HSE06 gives chlorine in an interstitial position (Cl_i) in cubic ordered AlSb0.75As0.25 (No. 215) (an ordered alloy, with the pure elements as reservoirs) (remark: a lower state may be missing; not checked against measurements) a defect formation energy E^f for a mid-gap Fermi level of 0.55 eV, an energetically most favorable charge state, Fermi level halfway between VBM and CBM of -1 e, a formation energy E_f of the defect with charge +1 for a Fermi level at the top of the valence band of 0.22 eV and a formation energy E_f of the defect with charge -1 for a Fermi level at the top of the valence band of 1.26 eV.

LAK on r2SCAN geometries predicts that an In atom (bonded to 5 O; 3.17 Å from the defect) at interstitial H (charge +1; as a hydroxyl; nearest metals Zn at 2.4 Å, In at 2.8 Å, In at 2.8 Å, In at 2.9 Å and In at 3.2 Å) in amorphous In-Zn mixed oxide with a molar In-to-Zn ratio of 2:1 (remark: such values missed their lab check, which had only other elements; a learned potential made the glass; the sign means little, as η is near 1) has a C_Q(¹¹⁵In) of -200 MHz.

RPBE ΔSCF on r2SCAN+rVV10 geometries gives a C atom (bonded to 3 H and N; C-N 1.47 Å; one of 4 alike) of intact adsorbed Sn(NMe2)4 on clean Al(111) surface (coverage 0.91 per nm²) (remark: its lab check passed, but had no case like this; partly dissociated, with a bond stretched by over 18%; at best metastable, as a reacted form is lower) a C 1s BE (vs. EF, one-point calibration to experiment) of 285.36 eV.

optB88-vdW//rev-vdW-DF2 predicts that the reaction Ru(CH2CHCH2)2(cod)* → Ru(CH2CHCH2)(CH2CCH2)(cod)* + H* on Ru(0001) precovered with 7.5 CO per nm² (1.59 nm² cell, cod: 1,5-cyclooctadiene) (remark: the same calculation in rev-vdW-DF2 missed its lab check on clean surfaces' barriers; the clean surface's value is doubtful; it binds differently on the clean surface) has a ΔΔE_TS (covered − clean, each vs. gas phase) of -0.13 eV.

optB88-vdW//rev-vdW-DF2 gives the reaction Ir(MeCp)(cod)* → Ir(MeCp)* + cod* on Ir(111) precovered with 7.4 O per nm² (1.61 nm² cell, cod: 1,5-cyclooctadiene) (remark: the same calculation in rev-vdW-DF2 missed its lab check on clean surfaces' barriers; includes a transfer of charge that depends on the cell, and is probably overstated; DFT didn't follow the whole path) a transition-state energy relative to the adsorbed reactant of 1.77 eV.

PBEsol on r2SCAN geometries predicts that substitutional Bi on the Ti site in amorphous TiN (mean over sites) (remark: not checked against measurements; a learned potential made the glass; only 2 sites gave a value; sites were chosen for an easy hop of the host's atom) has an energy barrier for hopping into an adjacent Ti vacancy of 0.26 eV.

r²SCAN gives an O atom (bonded to 4 In; 2.61 Å from the defect) at interstitial H (charge +1; as a hydroxyl; nearest metals Zn at 2.2 Å, Zn at 2.5 Å, In at 2.6 Å, In at 2.6 Å and In at 2.8 Å) in amorphous In-Zn mixed oxide with a molar In-to-Zn ratio of 1:2 (remark: such values missed their lab check; a learned potential made the glass) a C_Q (e²qQ/h) of ¹⁷O of 1.41 MHz and an electric field gradient asymmetry parameter of 0.29.

r²SCAN gives vacancy-mediated migration of hafnium in tetragonal Nb4N3 (No. 139) (on Nb's site, paired with a vacancy of Nb) (remark: this method missed its lab check) an Ea for diffusion at constant cv of 3.96 eV.

optB88-vdW//rev-vdW-DF2 gives the decomposition of chemisorbed or physisorbed SiCl3 to surface-bound SiCl2 and Cl on Si/Ti-terminated Ti5Si3(0001) (remark: the same calculation in rev-vdW-DF2 missed its lab check; the program warned about an electronic state; the barrier may be too low, as DFT didn't follow the whole path) a transition-state energy relative to the adsorbed reactant of 0.59 eV.

PBEsol on rescaled r2SCAN geometries predicts that an isolated 0.98 nm thick (0001) slab of trigonal Ta2N (No. 164) (6 atomic layers, both faces Ta-terminated and cut 1.26 Å above the next N layer, 300 K, current along [11-20]) (remark: not checked against measurements) has a width-normalised ballistic conductance for a chemical potential shift of -0.2 eV of 11.5 G₀/nm, a width-normalised ballistic conductance for a chemical potential shift of -0.1 eV of 10.5 G₀/nm, a width-normalised ballistic conductance for a chemical potential shift of +0.1 eV of 8.37 G₀/nm and a width-normalised ballistic conductance for a chemical potential shift of +0.2 eV of 8.48 G₀/nm.

LAK on r2SCAN geometries predicts that a Zn atom (bonded to 4 O; 2.79 Å from the defect) at interstitial H (charge +1; as a hydroxyl; nearest metals Ga at 2.4 Å, Ga at 2.5 Å, Zn at 2.8 Å, Zn at 2.8 Å and Ga at 3.0 Å) in amorphous Ga-Zn mixed oxide with a molar Ga-to-Zn ratio of 1:1 (remark: such values missed their lab check; a learned potential made the glass) has a C_Q(⁶⁷Zn) of 24.0 MHz.

rev-vdW-DF2 predicts that the H/Pd(111) adlayer (15.1 H atoms/nm²) (remark: this method missed its lab check on pure metals) has a mean E_ads per H vs. ½ H2(g), negative = exothermic of -0.51 eV.

HSE06 predicts that the complex formed by zirconium substituting for silicon and phosphorus substituting for silicon (Zr_Si–P_Si) in α-quartz SiO2 (charge 0, spin 1/2, about C1 symmetry, nucleus: O with 1 Si at 1.63 Å, 1 P at 1.73 Å and 1 Zr at 2.76 Å, 1.73 Å from the atom with the most spin) (remark: this charge is never the stable one) has a p-projected spin magnetization within the atom's PAW sphere of 0.128 electrons.

r2SCAN on HSE06 geometries predicts that the complex formed by a carbon interstitial and titanium substituting for silicon (C_i–Ti_Si) in 4H-SiC (4H polytype, charge -1, spin 1/2, on the quasi-cubic site of Si, about Cs symmetry, nucleus: C with 4 Si at 1.83 to 1.90 Å, 2.61 Å from the atom with the most spin, mean of 2 alike) (remark: in a test radical the isotropic part was over 25% off the all-electron value) has a ¹³C Fermi contact term a of 25.1 MHz and an axial component b of the carbon-13 hyperfine tensor (A∥ = a + 2b) of 2.35 MHz.

PBEsol on r2SCAN+rVV10 geometries predicts that a vacuum-separated ZrO2 (101) slab containing 6 cation planes and constructed from the tetragonal structure (space group P42/nmc) (indexed on a 3.6 × 3.6 × 5.2 Å cell, bare, doped with 1 Mg for Zr and 1 O vacancy per 45 Å² cell, dopants in the second cation layer) (remark: the same calculation in r2SCAN+rVV10 missed its lab check; the doped film is only metastable with the dopants in the middle; includes a rearrangement of a face with the dopants in the middle) has a dopant segregation energy referenced to the mid-film site, negative when segregation is favored of -0.977 eV per Mg.

optB88-vdW//rev-vdW-DF2 predicts that the reaction Mo(CH2CHCH2)Cp(CO)2* → MoCp(CO)2* + CH2CHCH2* on Mo(321) precovered with 1.8 (Cp) per nm² (1.67 nm² cell) (remark: the same calculation in rev-vdW-DF2 missed its lab check on clean surfaces' barriers; the barrier may be far too high, as the path may not begin at the reactant's lowest pose; the clean surface was searched harder than the layer; DFT didn't follow the whole path; the clean surface's value is doubtful) has a ΔΔE_TS (covered − clean, each vs. gas phase) of 0.44 eV.

HSE06-D3(BJ)//r2SCAN+rVV10 predicts that the etch step *Ga + *AsH + HF(g) + NH3(g) → *Ga-F + *AsH-H + NH3(g) (HF splitting its H-F bond over Ga and AsH, with NH3 as the proton's relay) on GaAs(110) with Ga–OH and As–H termination, one ligand per top-layer atom (1.35 nm² cell) (remark: not checked against measurements; a better way to the gas may need less; other bonds change too; the surface is metastable, as it has a lower form) has a highest overall barrier between any state and a later state, with the desorption step counted of 2.61 eV.

PBEsol predicts that magnesium atoms randomly occupying silicon lattice sites in orthorhombic NiSi (No. 62) (6.2 per 100 lattice sites, or 12% of the Si sites) (remark: a cell changed shape, which a film might not allow) has a DOS at EF of 0.24 states/(eV atom).

HSE06-D3(BJ)//r2SCAN+rVV10 predicts that the reaction Mg* + 2 HCl(g) + 2 THF(g) → Mg vacancy holding 2 H + MgCl2(THF)2(g) at a top Mg atom (originally bonded to 5 O) on bare MgO(100) surface (1.41 nm² cell) (remark: not checked against measurements) has an overall ΔE per removed atom of -1.13 eV.

rev-vdW-DF2 predicts that the reaction CH3C(C)C(C)CH3* → 2 CH3CC* on Ru/Si-terminated CsCl-type RuSi(110) precovered with 14.4 Si per nm² (0.97 nm² cell) (remark: this method missed its lab check on clean surfaces' barriers; the surface itself rearranges; the layer rearranges into a higher form than its reference, and a lower one may exist; the barrier may be too low, as DFT didn't follow the whole path) has a transition-state energy relative to the adsorbed reactant of 3.40 eV.

r2SCAN+rVV10 predicts that the reaction N-H* + Si3H8 → N-SiH2(SiH3)* + SiH4 (first ligand exchange) on β-Si3N4(0001) terminated with 6.0 NH2 and 6.0 NH groups per nm² (1.50 nm² cell) has a change in outward dipole moment per cell from the pre-reaction to the post-reaction surface (any gaseous product removed) of -0.32 e Å.

r²SCAN gives a Ga atom (bonded to 4 O; 3.65 Å from the defect) at an O vacancy holding one H (charge -1; as H on metal; the missing O was bonded to 2 In and 2 Zn; nearest metals Zn at 1.7 Å, Zn at 2.0 Å, In at 2.3 Å, In at 2.4 Å and Ga at 3.5 Å) in amorphous multicomponent oxide with In, Ga and Zn cations in a mole ratio of 5:1:3 (remark: such values missed their lab check; a learned potential made the glass; it may ionize in a larger cell; metals trap two of the electrons, and in HSE06 such forms are almost never as stable as charge +1) a ⁷¹Ga quadrupolar coupling constant C_Q of -6.8 MHz and an electric field gradient asymmetry parameter of 0.23.

BEEF-vdW on rev-vdW-DF2 geometries gives an ordered monolayer of the thiol C18H38S (R-SH → RS* + ½ H2, R = octadecyl) on bare Cu(110) surface (4.46 molecules per nm², 2 per cell) (remark: this kind of calculation missed its lab check; without the metal adatoms that real thiolates bind; such changes were mostly too negative; a thicker slab binds a little more weakly) a ΔWF upon coating of -0.49 eV.

rev-vdW-DF2 gives Ni(CH2CHCH2)Cp adsorbed on Al-terminated NiAl(100) a zero-point energy change on adsorption (ΔZPE) of -0.16 eV, a net Bader charge of the adsorbate of -3.98 e, an adsorption-induced work function shift Δφ for a surface area of 1.0 nm² per adsorbate of -0.50 eV and a largest harmonic frequency of the adsorbed species of 3088 cm-1.

r²SCAN gives O interstitial near the amorphous Al2O3/amorphous SiO2 interface (2.6 Å into the amorphous Al2O3 from interface 1, bonded to 1 Al + 1 Si at charge +1, bonded to 1 Al + 1 Si at charge -2) (remark: one site in one model; a metastable level in HSE06; the glass itself may hold the carrier; the defect moves or rebonds away from this site; the same calculation in HSE06 missed its lab check) a (+1/0) charge transition level above the VBM of amorphous Al2O3 of 0.23 eV.

harmonic transition-state theory on RPBE//rev-vdW-DF2 predicts that the reaction Rh(CH3C(O)CHC(CH2)O)(cod)* → Rh(cod)* + CH3C(O)CHC(CH2)O* on Rh(100) (cod: 1,5-cyclooctadiene) (remark: the saddle has no imaginary mode on a rigid slab; the barrier may be too low, as DFT didn't follow the whole path) has a log10 of the reverse rate constant in s⁻¹ at 300 °C, per site at unit coverages of 4.4.

HSE06 predicts that free-standing 1T-HfS2 monolayer with W replacing Hf beside a V_S (remark: such sites, shapes and spins missed their lab check) has a total magnetic moment (spin only) in charge state +2 of 2 μB, a shortest W–S bond length, charge state +2 of 2.25 Å, an atomic charge of W by Bader partitioning, total charge +2 of 1.63 e, a total magnetic moment (spin only) in charge state +1 of 3 μB, a shortest W–S bond length, charge state +1 of 2.33 Å and an atomic charge of W by Bader partitioning, total charge +1 of 1.47 e.

HSE06 ΔSCF gives an Al atom (bonded to 3 O at 1.81 to 1.84 Å and 1 Al at 2.77 Å; 1.5 Å from the defect's centre; 2.0 Å into the amorphous Al2O3 from the interface) at an O vacancy (charge 0; 2.1 Å into the amorphous Al2O3 from the interface) in a stack of a-Al2O3 on a-In3GaZn2O8 (remark: atoms' shifts narrowly missed their lab check; one small model of the interface; the frozen core made Al's shifts 12% off in test molecules) an Al 2p core-level shift with respect to the mean binding energy in the interior of a-Al2O3 without the defect of -0.78 eV.

r2SCAN+rVV10//rev-vdW-DF2 gives Ni(PF3)3* → Ni(PF3)2* + PF3* on Al-terminated Ni2Al3(10-11) (remark: this method puts whole depositions too far uphill; an adsorbate has partly split) a reaction energy E_rxn, non-interacting separate adsorbates of -2.06 eV.

r²SCAN gives dissolved Mg in HfB2 (P6/mmm) (rich limits set by the pure elements or spontaneous vacancies, ignoring other compounds) (remark: this method missed its lab check; may not be converged with the cell's size; this route is in doubt) an equilibrium Ea for Hf-vacancy-assisted diffusion from the ground-state site, Hf-rich of 10.79 eV and a B-rich equilibrium activation enthalpy of diffusion via V_Hf, with its most stable site as the zero of energy of 7.58 eV.

ωB97M-V/SMD//B3LYP-D4 gives the first intermediate in the aqueous oxidation of the Si-H bond of SiH2(NH2)-H (a cluster model of hydrogen-rich nitride or polysilazane) by HO2⁻ (3 further explicit waters, etchant at 1 mol/L, multistep oxidation; at this point: adduct) a Si-H Wiberg bond order (bond to the leaving group) of 0.83, an IAO atomic charge at the Si centre of 0.98 e, a q_IAO(leaving H) of -0.24 e and a Wiberg bond index (WBI) for the new Si-O bond of 0.39.

r²SCAN predicts that Si2N2O (Cmc21) (sinoite structure, axes c < b < a, in tension along [100], other stresses relaxed) (remark: not checked against measurements; approximate; only a few wavevectors were tested) has a true stress at the onset of the first instability (soft phonon mode) of 69.3 GPa and a tensile engineering strain at first instability of 27.6 %.